Simulation summary

Task: estimate the DFT (r2SCAN) result for orthorhombic Ca2Pd2In (Immm) (same cell size and shape as Ca2Pd2Ag).
Answer: resistivity ρ at 300 K 12.9 μΩ cm

Task: estimate the DFT (PBEsol) result for hexagonal TaNbVN3 (P-6).
Answer: resistivity ρ at 300 K 22.3 μΩ cm

Task: estimate the DFT (PBEsol) result for cubic PdAu3N (Pm-3m).
Answer: resistivity ρ at 300 K 53.3 μΩ cm

Q: What does DFT (r2SCAN) give for HfRuNiZn (Pmmm)?
A: The resistivity ρ at 300 K is 13.2 μΩ cm.